DFT-PBEsol gives a (1 0 0) slab of SrAg$_5$In intermetallic [I$\bar{4}$m2] (7.2 Å film) a DOS near E$_F$ (about ±0.2 eV) of 0.363 states/eV per atom. r2SCAN+SOC predicts that a neutral Ti-on-Nb antisite defect (TiNb) in Ti$_3$TaNb$_2$Ru$_6$ intermetallic [P$\bar{3}$m1] (36-atom cell, from the pure elements) has a defect formation enthalpy ΔH$_f$ of -1.35 eV. DFT-r2SCAN gives Sb substituting for Mg in akimotoite (MgSiO3) [R-3] (1 in 14) (remark: doubtful: the cell isn't fully relaxed) a ΔE$_{sub}$ of 9.36 eV. SCAN+rVV10 predicts that Al substituting for O (AlO) in tetragonal BaO$_2$ (1 in 32) has a calculated largest energy gap near the Fermi level of 2.097 eV and a calculated energy of the lowest unoccupied state relative to the highest occupied state of 0.000 eV. DFT-r2SCAN predicts that a (0 0 1) slab of ZrTi$_2$Nb$_6$ intermetallic [C2/m] (14.0 Å film) has a surface energy γ of 2.16 J/m². DFT-r2SCAN predicts that MgPbSnS$_3$ (magnesium lead tin sulfide) [P3m1] has a lattice parameter a of 3.989 Å and a lattice parameter c of 20.00 Å. DFT-r2SCAN predicts that a (110)-oriented film of Co$_2$GaAl intermetallic (about 8 Å thick, with Hf for the outermost Al) has a DOS near E$_F$ (about ±0.2 eV) of 0.438 states/eV per atom. DFT-PBEsol gives Zn substituting for Al (ZnAl) in δ-AlLiO$_2$ (1 in 10) a total magnetization of the cell of 0.999 Bohr magnetons and a highest spin moment of any atom of 0.166 Bohr magnetons. HISS gives the (100) surface of FePt2Ni8 [C2/m] (18.5 Å film) (remark: doubtful: the cells may be in different spin or electronic states, so their differences needn't come from the stated change) a WF of 4.75 eV. DFT-r2SCAN gives a (0 0 1) slab of Pt$_3$Cu$_4$ intermetallic [I4/mmm] (12.1 Å film) a WF of 5.68 eV. DFT-HSE06 predicts that Bi substituting for Nb (BiNb) in La$_3$NbO$_7$ (lanthanum niobium oxide) [Cmcm] (1 in 4) has a calculated largest energy gap near the Fermi level of 3.837 eV and a calculated energy of the lowest unoccupied state relative to the highest occupied state of 3.837 eV. Experimentally, undoped La3NbO7 (phase not stated) has a band gap of 3.9 eV (powder). PBEsol+DMFT gives RhCo2 [Fd-3m] a max. long-lived d moment (PM state) of 0.881 Bohr magnetons and a maximum instantaneous local moment of a d shell of 1.654 Bohr magnetons.